FeCo4Sb4 [I4/m] by r²SCAN (remark: doubtful: it includes the strain energy of another functional's geometry) -> enthalpy of mixing ΔH_mix from the I4/m end members Fe₅Sb₄ and Co₅Sb₄ -62.20 meV per atom
monoclinic intermetallic CrPd₂Au₆ [C2/m] by TASK (remark: not the ground state) -> average DOS within approximately ±0.2 eV of the Fermi level 0.320 states/eV per atom, spin polarisation in the vicinity of the Fermi level 18.28 %, max. atomic spin moment ms 4.024 Bohr magnetons
cubic intermetallic LaCo₂ [Fd3̄m], Al_Co defect, 1-in-16 replacement by GGA-PBEsol -> max. atomic spin moment ms 0.529 Bohr magnetons
orthorhombic Ge₃O₄ [Pbam], (010) slab, 12.5 Å thick by r²SCAN -> γ_surf 0.4 J m-2